crystal & symmetry & theory & result \\
\hline
Al4 Co3 Pd1 & No. 123 & r2SCAN & mean Co Bader volume 18.3 Å3; mean Pd Bader volume 20.4 Å3; mean Al Bader volume 5.5 Å3 \\
Cu1 P1 Se4 & No. 15 & r2SCAN+rVV10 & mean Cu Bader volume 15.6 Å3; mean P Bader volume 14.9 Å3; mean Se Bader volume 32.8 Å3 \\
MgVPd6 & P4/mmm & r2SCAN & mean Mg Bader volume 5.4 Å3; mean V Bader volume 9.9 Å3; mean Pd Bader volume 17.2 Å3 \\
Fe1 In1 S3 Zr1 & No. 63 & r2SCAN & mean Fe Bader volume 12.0 Å3; mean In Bader volume 26.3 Å3; mean Zr Bader volume 12.9 Å3; mean S Bader volume 25.7 Å3 \\